dicobalt hexacarbonyl tert-butylacetylene adsorbed on Si(110), with one H on each top Si atom, intact molecule, surface coverage 0.60 nm^-2 by r2SCAN+rVV10 => deformation energy of the surface 0.01 eV, deformation energy of the adsorbate 0.00 eV, interaction energy of the deformed adsorbate and surface -0.67 eV, nonlocal dispersion term of the adsorption energy -0.54 eV
H/Ru(0001) (1 ML, fcc hollow), surface Ru atom (bonded to 2 H and 9 Ru, and to O of the adsorbate; level with the adsorbate-free surface's top heavy atom; one of 3 alike) beside intact adsorbed O2, adsorbed at a surface density of 0.99 × 10¹⁴ per cm² by r2SCAN ΔSCF on r2SCAN+rVV10 geometries (remark: at best metastable, as a reacted form is lower; a bond of the surface opens) => core-level Ru 3d5/2 binding energy (from the Fermi level, calibrated to one measured line) 279.97 eV, core-level Ru 3d5/2 binding-energy shift (relative to the substrate's own line) -0.02 eV, initial-state part of the Ru 3d5/2 shift (relative to the substrate's own line) 0.01 eV, final-state (screening) part of the Ru 3d5/2 shift (relative to the substrate's own line) -0.03 eV
amorphous In-Ga oxide (In:Ga = 1:2), O atom (bonded to 3 Ga at 1.83 to 2.01 Å), defect-free, quenched sample 2 by r2SCAN with semicore states (remark: such values missed their lab check; a learned potential made the glass) => quadrupole coupling C_Q of ¹⁷O 5.09 MHz
ZB GaAs, B$_{\mathrm{Ga}}$, charge 0, atom: As with 1 B at 2.17 Å and 3 Ga at 2.49 Å, 2.2 Å from the defect by r2SCAN meta-GGA => Bader charge of As (ground state) -0.54 e, change in the Bader charge of As (from the perfect crystal) 0.13 e
tetragonal TiAl intermetallic [P4/mmm], (001) cleavage, L1_0 structure, cleaved between layers 2.03 Å apart into Ti- and Al-terminated surfaces by r2SCAN meta-GGA (remark: r2SCAN probably overstates the clean faces' magnetism) => rigid separation energy (at a rigid opening of 1.4 Å) 2.734 J/m², rigid separation energy (at a rigid opening of 1.9 Å) 3.565 J/m², rigid separation energy (at a rigid opening of 2.6 Å) 4.228 J/m², rigid separation energy (at a rigid opening of 3.6 Å) 4.518 J/m², rigid separation energy (rigidly separated, far apart) 4.599 J/m²
Mo substituting for W at the (112)[1-10] symmetric tilt grain boundary in C11b WSi2, most stable site, one solute atom per 0.82 nm² by r2SCAN meta-GGA => shortest Mo-Si distance from the solute 2.45 Å, shortest Mo-W distance from the solute 3.16 Å, Bader charge of the Mo solute 0.20 e, Voronoi volume of the Mo solute 14.5 Å³
CoCp(CO)2 adsorbed on bare anatase TiO2(101), intact molecule, surface coverage 0.86 nm^-2 by r2SCAN+rVV10 => net Bader charge on the adsorbate 0.05 e, vacuum level shift on adsorption -0.82 eV
amorphous In-Ga-Zn oxide (In:Ga:Zn = 3:1:2), O atom (bonded to 1 In and 2 Ga; 3.28 Å from the defect) at interstitial H (charge +1; as a hydroxyl; nearest metals In at 2.6 Å, In at 2.7 Å, In at 2.7 Å, Zn at 2.9 Å and Ga at 3.0 Å) by HSE06 on r2SCAN geometries (remark: such values missed their lab check; a learned potential made the glass; the structure isn't a minimum in HSE06) => quadrupole coupling C_Q of ¹⁷O 5.63 MHz
uncovered (110) face of molybdenum, W atom (in ClW; bonded to Cl, and to 4 Mo of the surface) of reacted WCl5 (split into ClW (on Mo) and 4 × Cl (on Mo)), adsorbed at a surface density of 0.89 × 10¹⁴ per cm² by r2SCAN on r2SCAN+rVV10 geometries (remark: other products may be lower) => Bader charge of W (ground state) 0.48 e, Bader charge of W (with the core hole, counting its charge) 0.03 e, adsorbate's gain of Bader electrons with the core hole (which overstates the charge transfer) 1.38
the gas-phase dissociative electron attachment e⁻ + RhMe → Rh⁻ + CH3 by ωB97M-V//ωB97X-D3(BJ) (remark: not checked against measurements; a ground state's spin is unsure; an atom's spin-orbit lowering may be too small) => thermochemical threshold energy at 0 K 1.44 eV
non-crystalline In$_{2}$O$_{3}$, In atom (bonded to 5 O at 2.06 to 2.17 Å), non-defective cell, melt-quench realization 1 by HSE06 on r2SCAN geometries (remark: such values missed their lab check, which had only other elements; a learned potential made the glass; the sign means little, as η is near 1) => quadrupole coupling C_Q of ¹¹⁵In 128 MHz
dissociative electron capture by gaseous HfF$_{4}$(OH$_{2}$) to form the HfF$_{4}$⁻ anion and neutral H$_{2}$O by PBE0-D3(BJ)//ωB97X-D3(BJ) (remark: not checked against measurements) => thermochemical threshold energy at 0 K 0.28 eV
bare (10$\bar{1}$0) face of beta-Si$_{3}$N$_{4}$, surface Si atom (bonded to 3 N, and to F of the adsorbate; 0.4 Å above the adsorbate-free surface's top heavy atom) beside reacted HF (split into F (on Si) and H (on N)), adsorbed at a surface density of 0.76 × 10¹⁴ per cm² by PBEsol ΔSCF on r2SCAN+rVV10 geometries (remark: its lab check passed, but had no case like this; other products may be lower) => core-level Si 2p3/2 binding energy (from the vacuum level of the adsorbate-free surface, calibrated to one measured line) 108.07 eV, core-level Si 2p3/2 binding-energy shift (relative to the substrate's own line) 0.80 eV
the gas-phase dissociation CoCl2(OH)⁺ (rearranged) → CoCl(OH) + Cl⁺ by ωB97M-V//ωB97X-D3(BJ) (remark: not checked against measurements; unsure, as CCSD(T) disagrees) => dissociation energy at 0 K 4.47 eV
InGaZnO4 [P2/m], W on In's site next to a vacancy of Zn, Ga and Zn ordered in rows, charge +2, spin 1/2, on the In site with 6 O at a mean 2.19 Å, about C1 symmetry, nucleus: In with 6 O at 2.13 to 2.29 Å, 3.27 Å from the atom with the most spin by DD-PBE0 on HSE06 geometries (remark: not fully relaxed) => quadrupole coupling eQVzz/h of ¹¹⁵In 197 MHz, net spin on the atom (in its Voronoi cell) -0.001 electrons
surface decomposition of CH$_{3}$CH$_{2}$CH$_{2}$CH* to CH$_{3}$CH$_{2}$CH$_{2}$C* + H* on the Al termination of Al$_{3}$Ti(110) by harmonic transition-state theory on rev-vdW-DF2 (remark: this method missed its lab check on barriers) => log10 of the forward rate constant in s⁻¹ (200 °C) 9.1, log10 of the forward rate constant in s⁻¹ (300 °C) 9.8, log10 of the forward rate constant in s⁻¹ (400 °C) 10.3, log10 of the backward rate constant in s⁻¹ (300 °C, per site at unit coverages) 10.6
amorphous In-Ga-Zn oxide (In:Ga:Zn = 2:1:3), Zn atom (bonded to 5 O; 3.73 Å from the defect) at an O vacancy holding one H (charge -1; as H on metal; the missing O was bonded to 1 In, 2 Ga and 1 Zn; nearest metals Ga at 1.3 Å, In at 1.7 Å, Zn at 2.7 Å, Ga at 3.1 Å and Zn at 3.3 Å) by HSE06 on r2SCAN geometries (remark: such values missed their lab check; a learned potential made the glass; metals trap two of the electrons, and in HSE06 such forms are almost never as stable as charge +1) => quadrupole coupling C_Q of ⁶⁷Zn 15.1 MHz
Al(CH3CH(CH2)CH3)2(hfac) adsorbed on Al-terminated θ-CuAl2(001), hfac: hexafluoroacetylacetonate by rev-vdW-DF2 => longest C-F bond length within the adsorbate 1.37 Å
low quartz (SiO$_{2}$), As$_{\mathrm{Si}}$–V$_{\mathrm{O}}$ pair, charge -1, atom: Si with 3 O at 1.65 to 1.68 Å and 1 As at 2.60 Å, 1.6 Å from the defect by PBEsol ΔSCF on r2SCAN geometries (remark: such values missed their lab check; the frozen core may make Si's shifts 10 to 20% too large) => core-level Si 2p binding-energy shift (relative to the perfect crystal) -2.57 eV
GaN(000$\bar{1}$) surface with hydrogen adatoms, neutral O atom on N's site, θ_H = 0.75 ML, cell area 1.05 nm² by RPBE//r2SCAN+rVV10 (remark: r2SCAN+rVV10 missed its lab check; the polar slab has an unscreened field) => segregation energy from the fifth atomic layer to the top atomic layer (a covered site) (negative if favourable) 0.89 eV, segregation energy from the fifth atomic layer to the third atomic layer (negative if favourable) -0.03 eV
the aqueous cleavage of the Si-N bond of Si(CH3)2(NH2)-NHSiH3 (a cluster model of SiCN) by HF2⁻, 3 further explicit waters, etchant at 1 mol/L, associative path by B3LYP-D4/C-PCM (remark: this method missed its lab check; probably overstates the barrier, as another protonated group would leave first; ωB97M-V's Si-N barriers are far below those from measured etch rates) => Gibbs energy rise at 25 °C (between the two points that set ωB97M-V's barrier) 64.2 kJ/mol
TiN(100) (clean surface), reaction HfCl4 → HfCl4* (between the inhibitors) at a full inhibitor layer of butanal (bound by butanal → C4H7O* + ½ H2; 5.6 per nm²), less one molecule per cell,, 1.78 nm² periodic slab model by optB88-vdW//r2SCAN+rVV10 (remark: not checked against measurements) => reaction energy (from the separated reactants to the adsorbed products) -1.83 eV
W(C$_{2}$H$_{5}$)_ads on tungsten (110) by rev-vdW-DF2 (remark: this method missed its lab check) => formation energy (against W(s), CH4(g) and H2(g)) 1.96 eV
the third intermediate in the aqueous cleavage of the Ge-Sn bond of GeF3-SnH3 (a cluster model of GeSn) by HF2⁻, 3 further explicit waters, etchant at 1 mol/L, associative path; at this point: with the bond broken and a new group on the center by B3LYP-D4/C-PCM => Ge-Sn distance (bond to the leaving group) 4.807 Å